Simulation summary

r2SCAN-L gives FeAu5 (space group C2/m) (remark: doubtful: it includes the strain energy of another functional's geometry) a ΔEf of 0.09 eV atom⁻¹.